First-principles data

compound, space group, system, method, remark, result
antipolar orthorhombic (Pbca) Hf0.5Zr0.5O2 with Gd on 3.12% of the cation sites and F on 1.56% of the anion sites, -, "stress-free, one quasi-random Zr16Hf15GdO63F cell", PBEsol, not checked against measurements, energy above the polar orthorhombic phase (Pca2_1) -12.1 meV per formula unit
"Ag-doped m-ZrO2 (P21/c), 6.25 cat% Ag, with 4.69% compensating O vacancies", -, "fully relaxed Zr30Ag2O61 supercell, one special quasi-random structure", HSE06, not checked against measurements, calculated bandgap energy (counting any defect levels) 3.86 eV
"cleavage of chlorine from surface-bound SiCl2OCH3, with SiClOCH3 and Cl both staying adsorbed, on TaSi2(10-12) terminated by silicon", -, -, rev-vdW-DF2, this method missed its lab check; the surface itself rearranges, activation energy (Ea) relative to the adsorbed reactant state 0.42 eV
hexagonal VSi2, P6222, "vacancies created by randomly removing Si atoms, concentration 18% on the silicon sublattice, 12.2 per 100 sites overall", PBEsol, "the lattice partly rebuilt itself on relaxing; a cell changed shape, which a film might not allow", shortest V–V distance 2.36 Å; d_min(V–Si) 2.28 Å; shortest Si–Si distance 2.29 Å
amorphous InGaZnO4, -, "O atom (neighbours Ga at 1.83 Å (which has 4 O), Zn at 1.98 Å (4 O), Zn at 2.10 Å (4 O), In at 2.23 Å (6 O)), quenched, defect-free, sample ID 8, 1 eV broadening applied, energy calibrant: measured ZnO peak", r2SCAN with half a core hole, not checked against measurements; a learned potential made the glass, "σ_peak (O K-edge absorption, 1st of 3 peaks) 0.91 Mb; oxygen K-edge photoabsorption cross section at peak 2 of 3 1.20 Mb; O K-edge absorption cross section at the 3rd of 3 peaks 0.53 Mb"
gas-phase reaction Hf(NMe2)3(OMe) → HfH(NMe2)3 + HCHO, -, -, PBE0-D3(BJ), not checked against measurements; the saddle lies below the separated products, "enthalpy of activation at 298 K (one step) 246.7 kJ mol⁻¹; single-step entropy of activation, ΔS‡, at 298 K and 1 bar -15 J/(mol K)"
HCOO on MeCp-covered Ir(111) (MeCp coverage 1.9 nm⁻²), -, simulation cell of 1.61 nm² in the surface plane, rev-vdW-DF2, -, net Bader charge of the adsorbate -0.57 e; adsorbate-induced work function change -0.14 eV; maximum harmonic vibrational wavenumber of the adsorbate 2922 cm-1
aqueous-phase oxidation of SiH(GeH3)(SiH3)-GeH3 (a model cluster for SiGe) with H2O2 at the Si-Ge bond, -, "extra explicit H2O: 3, etchant: 1 mol/L, reaction type: multistep oxidation", ωB97M-V/SMD//B3LYP-D4, this method missed its lab check; the change with temperature is unreliable; ωB97M-V's barriers for Ge and SiGe are far above those from measured etch rates, "overall free-energy barrier ΔG‡ (80 °C, largest climb from the reactants or any earlier minimum) 151.0 kJ mol⁻¹; common logarithm of the transition-state theory (TST) rate per bond per second in 1 molar etchant at 80 °C -9.5"
monoclinic HfO2, P21/c, "Ni_i defect, charge +2, atom: Hf with 7 O at 2.06 to 2.21 Å and 1 Ni at 2.52 Å, 2.5 Å from the defect", PBEsol ΔSCF on r2SCAN geometries, "such values missed their lab check, which had only other elements; the frozen core may make Hf's shifts 10 to 20% too large", Hf 4f core-electron binding energy shift (ΔCEBE) relative to the pristine lattice 0.33 eV
hydrogen loss from adsorbed CH3O (CH3O* → HCHO* + H*) on the Ni/Si-terminated NiSi(010) slab with bulk axes b < a < c, -, -, harmonic transition-state theory on optB88-vdW//rev-vdW-DF2, the same calculation in rev-vdW-DF2 missed its lab check on barriers, "200 °C forward rate constant, log10(k/s⁻¹) -0.2; 300 °C forward rate constant, log10(k/s⁻¹) 1.8; 400 °C forward rate constant, log10(k/s⁻¹) 3.2; log10 of the reverse rate constant in s⁻¹ at 300 °C, per site at unit coverages -0.2"
amorphous In-Zn-O with In:Zn = 1:5, -, "In atom (neighbours O at 2.10, 2.13, 2.18, 2.25 and 2.30 Å; H at 2.05 Å; nearest metal Zn at 2.72 Å; 2.05 Å from the defect) at interstitial H (charge 0; as H on metal; nearest metals Zn at 1.8 Å, In at 2.0 Å, Zn at 2.8 Å, Zn at 2.9 Å and Zn at 3.0 Å)", LAK on r2SCAN geometries, a learned potential made the glass; the structure isn't a minimum in HSE06; the isotropic part lacks core polarization; this form is never the stable one in HSE06, ¹¹⁵In Fermi contact hyperfine coupling -170 MHz; ¹¹⁵In hyperfine coupling tensor principal component (smallest in magnitude) -123 MHz; ¹¹⁵In hyperfine coupling tensor principal component (intermediate in magnitude) -191 MHz; principal value of A(¹¹⁵In) with the largest magnitude -196 MHz
CF3CF2CH2 + H⁺ + 2e⁻ channel in the electron ionization of gas-phase CF3CF2CH3, -, "parent molecule: 1,1,1,2,2-pentafluoropropane", B2GP-PLYP-D3(BJ)//ωB97X-D3(BJ), this method's mean absolute error is over its lab check's limit, thermochemical threshold at 0 K 17.96 eV